Formula; Space group; System; Functional; Remark; Result; experimental value
brookite TiO2; -; -; HSE06; -; calculated minimum direct band gap 3.831 eV; band gap 3.2 eV (brookite, approximate)
monoclinic Ag10 Cl1 I3 P2 S8; #8; -; PET-MAD-S 1.6 (machine-learned potential); -; "ω_max(Γ) of the simulation cell 498.4 cm^-1; enthalpy of mixing ΔH_mix from the Amm2 end members Ag5PS4I2 and Ag5PS4Cl2 -5.621 meV atom⁻¹"; -
tetragonal Ge1 Si2 Sn1; #115; Mg replacing Sn, 12.5% Mg doping, +2% biaxial strain in the (001) plane; PBEsol; -; "cell length a 4.156 Å; unit-cell edge length c 5.732 Å; avg. dopant–NN distance (4 neighbors) 2.594 Å; relative change in volume per atom 0.652 %"; -
wurtzite AlP; P63mc; (11-20) surface, 15.5 Å film; PBEsol+D3(BJ); -; calculated minimum direct band gap 1.813 eV; bulk AlP (zincblende, F-43m): smallest direct gap 3.62 eV (300 K, excitonic gap, photoluminescence)
I-Cu2WS4; -; -; r²SCAN+D3(BJ); -; formation energy per atom -0.57 eV atom⁻¹; -
MoSi2-type CuZr2; -; (110)-oriented surface, 6.8 Å thin film; MACE-MPA-0 (machine-learned potential); -; surface energy γ 1.59 J/m²; -
GaAl5P6; Pm; Se substituting for P (site 6 of 6), 1 in 12; AM05; doubtful; "total spin magnetic moment of the cell 0.316 μB; maximum atom-resolved spin moment 0.028 μB"; -
trigonal In2 S1 Se1; #164; 2D sheet, 3 monolayers; PBE+D3(BJ); -; calculated minimum direct band gap 1.066 eV; -